DFT results

Formula, Symmetry, System, Functional, Result
rhombohedral Ge7Sn, "R3, No. 146", "neutral Ge monovacancy (V_Ge) (site 2 of 3), calculated in a cell of 32 atoms", GFN1-xTB (tight binding), mean density of states in a window of roughly ±0.4 eV centred on EF 0.359 states/eV per atom
monoclinic BiLa3NP, "P21/m, No. 11", -, GGA-PBEsol, atomic volume 29.8 A^3/atom
rhombohedral Cd4HgS4Se, "R3m, No. 160", -, r²SCAN, me* 0.10 m_e
NaAg3ZrSe4, P-43m, "neutral Se-on-Ag antisite, 36-atom cell", BEEF-vdW, total magnetization of the cell 0.999 μB; max. atomic spin moment ms 0.215 μB